First-principles data

At the r2SCAN+rVV10 level, Ge1 Li2 Mg4 Pd4 Sb3 [Cmm2] shows a volumetric mass density of 6.45 g/cc, a formation energy with respect to competing phases of 38 meV atom⁻¹, a cohesion energy of 3.53 eV/atom and a N(E_F) of 0.25 per eV per atom.
According to r²SCAN, Cu1 Li2 Sb1 [P4/nmm] has a volumetric mass density of 5.13 g/cc, a formation energy with respect to competing phases of 74 meV atom⁻¹ and a cohesion energy of 2.83 eV/atom.
According to r²SCAN, CoIrSb5As [C2/m] has a volumetric mass density of 8.34 g/cc, a formation energy with respect to competing phases of 38 meV atom⁻¹ and a cohesion energy of 3.69 eV/atom.
According to r²SCAN, praseodymium disilicate (Pr2Si2O7) [P21/c] has a volumetric mass density of 4.82 g/cc and a formation energy with respect to competing phases of -36 meV atom⁻¹. When it is measured, the density is 4.86 g/cm³ (type G (pseudo-orthorhombic, P21/n), powder, 293 K, pycnometer).